Computed values

crystal, system, method, remark, "nearest-neighbour K–Se distance, charge state +1 [angstrom]"
clausthalite (PbSe), potassium interstitial defect, r²SCAN+rVV10, the guest may have taken a host atom's site, 3.07